crystal, symmetry, method, net magnetic moment μ [μB/atom]
strontium aluminum oxide (Sr₂AlO₄), I4/mmm, r2SCAN meta-GGA, 0.14
iron indium fluoride (FeInF₆), R-3, r2SCAN+U, 0.00